{"formula": "ZrSe2S", "sg": "P21/m", "xc": "r2SCAN+rVV10", "bandgap pressure coefficient α_P [meV/GPa]": -111, "computed volume deformation potential of the band gap a_V [eV]": 3.99, "computed hydrostatic deformation potential of the lowest direct gap (dE/d ln V) [eV]": 1.52, "B [GPa]": 36.1}